Li4GaTaO6 (C2, #5)
functional: HSE06 hybrid DFT
calculated bandgap energy: 5.81 eV

Sr3Fe2Cu2As4 (P2/c, #13)
functional: HSE06 hybrid DFT
calculated bandgap energy: 0.00 eV

KNbPSe5 (C2/m)
functional: r2SCAN+rVV10
calculated bandgap energy: 0.64 eV

Li2TlSbCl6 (R-3, #148)
functional: HSE06 hybrid DFT
calculated bandgap energy: 3.55 eV